First-principles data

AuGa₂ (space group Fm-3m, no. 225), r²SCAN geometry | LAK | v_F (Fermi-surface average): 13.2 ×10⁵ m/s
La3Te4 (space group I-43d), r2SCAN structure | DFT-PBEsol (remark: without dispersion, so weakly bound layers or chains may lie too far apart) | v_F (Fermi-surface average): 2.27 ×10⁵ m/s
YGaI (space group P-3m1), r2SCAN structure | DFT (r2SCAN) (remark: without dispersion, so weakly bound layers or chains may lie too far apart) | v_F (Fermi-surface average): 2.71 ×10⁵ m/s
Nb₂CAs MAX phase, r²SCAN geometry | DFT (r2SCAN) | v_F (Fermi-surface average): 6.78 ×10⁵ m/s
alpha-WB, r²SCAN geometry | LAK | v_F (Fermi-surface average): 7.69 ×10⁵ m/s
BaRu2P2 (space group I4/mmm), r2SCAN structure | DFT (r2SCAN) | v_F (Fermi-surface average): 5.37 ×10⁵ m/s
CsCl-type HfRu, r²SCAN geometry | hybrid DFT (HSE06) | v_F (Fermi-surface average): 8.99 ×10⁵ m/s
Y₅Si₃C (space group P6₃/mcm, no. 193), r²SCAN geometry | DFT-PBEsol | v_F (Fermi-surface average): 2.25 ×10⁵ m/s